{"compound": "gas-phase reaction MoH5 → MoH4 + H", "method": "PBE0-D3(BJ)", "remark": "not checked against measurements", "bond dissociation enthalpy at 298 K [kJ/mol]": 202.9, "reaction entropy at 298 K and 1 bar [J/(mol K)]": 94}
{"compound": "gas-phase reaction Mg(SiH3)Cl → MgCl + SiH3", "method": "PBE0-D3(BJ)", "remark": "not checked against measurements", "bond dissociation enthalpy at 298 K [kJ/mol]": 238.9, "reaction entropy at 298 K and 1 bar [J/(mol K)]": 143}
{"compound": "gas-phase reaction AlH2Cl → AlHCl + H", "method": "CCSD(T)//PBE0-D3(BJ)", "remark": "not checked against measurements", "bond dissociation enthalpy at 298 K [kJ/mol]": 352.9}
{"compound": "gas-phase reaction GaMe2 → GaMe + Me", "method": "CCSD(T)//PBE0-D3(BJ)", "remark": "not checked against measurements", "bond dissociation enthalpy at 298 K [kJ/mol]": 128.8}
{"compound": "the gas-phase reaction W(NtBu)2Me2 → W(NtBu)2Me + Me", "method": "ωB97M(2)//PBE0-D3(BJ)", "bond dissociation enthalpy at 298 K [kJ/mol]": 334.7}
{"compound": "gas-phase reaction Bi(OH) → Bi + OH", "method": "PBE0-D3(BJ)", "remark": "not checked against measurements", "bond dissociation enthalpy at 298 K [kJ/mol]": 259.5, "reaction entropy at 298 K and 1 bar [J/(mol K)]": 99}
{"compound": "gas-phase reaction Ti(NMe2)3(OH) → Ti(NMe2)2(OH) + NMe2", "method": "CCSD(T)//PBE0-D3(BJ)", "remark": "not checked against measurements", "bond dissociation enthalpy at 298 K [kJ/mol]": 339.8}
{"compound": "the gas-phase reaction Ga(OSiMe3)3 → Ga(OSiMe3)2 + OSiMe3", "method": "ωB97M-V//PBE0-D3(BJ)", "remark": "not checked against measurements", "bond dissociation enthalpy at 298 K [kJ/mol]": 445.8, "Gibbs energy of reaction at 298 K and 1 bar [kJ/mol]": 382, "Gibbs energy of reaction at 500 K and 1 bar [kJ/mol]": 336, "Gibbs energy of reaction at 700 K and 1 bar [kJ/mol]": 291}
{"compound": "gas-phase reaction AlH3(PMe3) → AlH3 + PMe3", "method": "ωB97M(2)//PBE0-D3(BJ)", "remark": "this method missed its lab check", "bond dissociation enthalpy at 298 K [kJ/mol]": 105.2}
{"compound": "gas-phase reaction Sb(OSiMe3)3 → Sb(OSiMe3)2 + OSiMe3", "method": "ωB97M-V//PBE0-D3(BJ)", "remark": "not checked against measurements", "bond dissociation enthalpy at 298 K [kJ/mol]": 400.7, "Gibbs energy of reaction at 298 K and 1 bar [kJ/mol]": 337, "Gibbs energy of reaction at 500 K and 1 bar [kJ/mol]": 291, "Gibbs energy of reaction at 700 K and 1 bar [kJ/mol]": 246}
{"compound": "the gas-phase reaction YCl2(NEtMe) → YCl2 + NEtMe", "method": "ωB97M-V//PBE0-D3(BJ)", "remark": "not checked against measurements", "bond dissociation enthalpy at 298 K [kJ/mol]": 370.5, "Gibbs energy of reaction at 298 K and 1 bar [kJ/mol]": 316, "Gibbs energy of reaction at 500 K and 1 bar [kJ/mol]": 277, "Gibbs energy of reaction at 700 K and 1 bar [kJ/mol]": 239}
{"compound": "gas-phase reaction WCl3(OH)3 → WCl2(OH)3 + Cl", "method": "r2SCAN-D4//PBE0-D3(BJ)", "bond dissociation enthalpy at 298 K [kJ/mol]": 271.0}
{"compound": "gas-phase reaction WF6(SMe2) → WF6 + Me2S", "method": "PBE0-D3(BJ)", "remark": "this method missed its lab check", "bond dissociation enthalpy at 298 K [kJ/mol]": 17.4, "reaction entropy at 298 K and 1 bar [J/(mol K)]": 156}
{"compound": "gas-phase reaction InH2(OEt) → InH(OEt) + H", "method": "ωB97M-V//PBE0-D3(BJ)", "remark": "not checked against measurements", "bond dissociation enthalpy at 298 K [kJ/mol]": 295.5, "Gibbs energy of reaction at 298 K and 1 bar [kJ/mol]": 261, "Gibbs energy of reaction at 500 K and 1 bar [kJ/mol]": 238, "Gibbs energy of reaction at 700 K and 1 bar [kJ/mol]": 214}
{"compound": "gas-phase reaction ScCp2(OEt) → ScCp2 + OEt", "method": "r2SCAN-D4//PBE0-D3(BJ)", "remark": "not checked against measurements", "bond dissociation enthalpy at 298 K [kJ/mol]": 424.9}
{"compound": "gas-phase reaction Si(hmds)(OMe)3 → Si(OMe)3 + hmds", "system": "hmds: bis(trimethylsilyl)amido", "method": "PBE0-D3(BJ)", "remark": "not checked against measurements", "bond dissociation enthalpy at 298 K [kJ/mol]": 486.9, "reaction entropy at 298 K and 1 bar [J/(mol K)]": 236}
{"compound": "gas-phase reaction Ti(NMe2)3(OMe) → Ti(NMe2)3 + OMe", "method": "CCSD(T)//PBE0-D3(BJ)", "remark": "not checked against measurements", "bond dissociation enthalpy at 298 K [kJ/mol]": 454.1}
{"compound": "gas-phase reaction BMe2(OCH2CF3) → BMe2 + OCH2CF3", "method": "r2SCAN-D4//PBE0-D3(BJ)", "remark": "not checked against measurements", "bond dissociation enthalpy at 298 K [kJ/mol]": 539.5}
{"compound": "gas-phase reaction SiMe3(SH) → SiMe3 + SH", "method": "PBE0-D3(BJ)", "remark": "not checked against measurements", "bond dissociation enthalpy at 298 K [kJ/mol]": 385.8, "reaction entropy at 298 K and 1 bar [J/(mol K)]": 148}
{"compound": "gas-phase reaction TiCl(NMe2)3 → Ti(NMe2)3 + Cl", "method": "ωB97M(2)//PBE0-D3(BJ)", "bond dissociation enthalpy at 298 K [kJ/mol]": 489.7}
{"compound": "gas-phase reaction Pt(CO)3(py) → Pt(CO)2(py) + CO", "system": "py: pyridine", "method": "ωB97M(2)//PBE0-D3(BJ)", "remark": "not checked against measurements", "bond dissociation enthalpy at 298 K [kJ/mol]": 61.9}
{"compound": "the gas-phase reaction ZrMe4 → ZrMe3 + Me", "method": "r2SCAN-D4//PBE0-D3(BJ)", "remark": "not checked against measurements", "bond dissociation enthalpy at 298 K [kJ/mol]": 292.3}
{"compound": "gas-phase reaction Pt(CO)3(SMe2) → Pt(CO)2(SMe2) + CO", "method": "ωB97M(2)//PBE0-D3(BJ)", "remark": "not checked against measurements", "bond dissociation enthalpy at 298 K [kJ/mol]": 62.2}
{"compound": "the gas-phase reaction Zr(NH2)2(NMe2)2 → Zr(NH2)2(NMe2) + NMe2", "method": "PBE0-D3(BJ)", "remark": "not checked against measurements", "bond dissociation enthalpy at 298 K [kJ/mol]": 345.8, "reaction entropy at 298 K and 1 bar [J/(mol K)]": 180}